First-principles data

DFT-r2SCAN predicts that substitutional Ru on a Si site at the C54 TiSi2(001)/bcc Ta(110) coincidence interface (substituting for Si 0.9 Å from the interface plane, one solute atom per 1.18 nm², matched at 6:15 surface cells, rotated by 10.7°, Ta strained by 1.6% and 0.2%, with a the shortest axis and c the longest) (remark: not checked against measurements; an idealized interface, with no sites tried inside the Ta) has an E_seg relative to a substitutional site in bulk TiSi2 (negative if bound) of -1.56 eV.

DFT-r2SCAN gives nickel substituted for titanium at the (131) twin boundary in C54-structured TiSi2 (1 solute atom per 0.73 nm², axes chosen with a < b < c) (remark: not checked against measurements) a minimum segregation energy over all sites, relative to a substitutional site in bulk TiSi2 (negative if bound) of -0.79 eV.